Computed values

compound  space group  theory  remark  formation energy from the elements [eV/atom]
tetragonal Pt4RhSc5  P4/mmm  TM  doubtful: it includes the strain energy of another functional's geometry  -1.08